Simulation summary

Q: What does r2SCAN on HSE06 geometries give for v_Ga in beta-Ga2O3 in No. 12 (charge 0, spin 1/2, on the Ga site with 4 O at a mean 1.84 Å, about C1 symmetry, nucleus: Ga with 4 O at 1.80 to 1.99 Å, 2.76 Å from the atom with the most spin) (remark: this charge is never the stable one)?
A: The nuclear quadrupole coupling constant (NQCC) of gallium-69 is 48.0 MHz and the N↑ − N↓ in the atom's Voronoi cell is -0.002 electrons.

Task: estimate the DD-PBE0 on HSE06 geometries result for the Fe_Ga–v_Ga complex in GaN (charge -3, spin 5/2, about C1 symmetry, nucleus: Ga with 4 N at 1.85 to 1.99 Å, 3.14 Å from the atom with the most spin).
Answer: nuclear quadrupole coupling constant (NQCC) of gallium-69 -26.3 MHz and N↑ − N↓ in the atom's Voronoi cell 0.023 electrons

Task: estimate the PBEsol on HSE06 geometries result for the W_In–v_Zn complex in InGaZnO4 in No. 10 (Ga and Zn ordered in rows, charge +2, spin 1/2, on the In site with 6 O at a mean 2.19 Å, about C1 symmetry, nucleus: Ga with 5 O at 1.87 to 2.18 Å, 1.87 Å from the atom with the most spin) (remark: not fully relaxed).
Answer: nuclear quadrupole coupling constant (NQCC) of gallium-69 -9.56 MHz and N↑ − N↓ in the atom's Voronoi cell -0.008 electrons

Q: What does DD-PBE0 on HSE06 geometries give for the Ga_In–v_In complex in bixbyite In2O3 in No. 206 (charge 0, spin 1/2, on the In site with 6 O at a mean 2.19 Å and the In site with 6 O at a mean 2.19 Å, about C1 symmetry, nucleus: Ga with 5 O at 1.88 to 2.12 Å, part of the defect, 3.3 Å from the atom with the most spin)?
A: The nuclear quadrupole coupling constant (NQCC) of gallium-69 is -14.9 MHz and the N↑ − N↓ in the atom's Voronoi cell is 0.000 electrons.